{"compound": "Ge3As2Te6", "space_group": "R-3m", "method": "r²SCAN+rVV10", "remark": "has imaginary modes", "most imaginary phonon frequency [cm-1]": -85}
{"compound": "hexagonal Ni₂In", "method": "r2SCAN meta-GGA", "remark": "has imaginary modes", "most imaginary phonon frequency [cm-1]": -72, "highest phonon frequency [cm-1]": 269}